Calculated properties

According to PET-OMat-S (machine-learned potential), CoCdO$_{2}$ [P4/mmm, tetragonal] (remark: not the ground state) has a shear modulus (Hill average) of 50.16 GPa, a Young's modulus (Hill average) of 134.7 GPa, an elastic constant C11 of 213.1 GPa, an elastic constant C12 of 105.5 GPa, an elastic constant C13 of 111.5 GPa and an elastic constant C33 of 203.0 GPa.

According to GFN1-xTB (tight binding), In3 N4 Tl1 [P3m1, no. 156] has a shear modulus (Hill average) of 25.90 GPa, a Young's modulus (Hill average) of 69.43 GPa, an elastic constant C11 of 106.6 GPa, an elastic constant C12 of 54.41 GPa, an elastic constant C13 of 51.15 GPa and an elastic constant C33 of 127.0 GPa.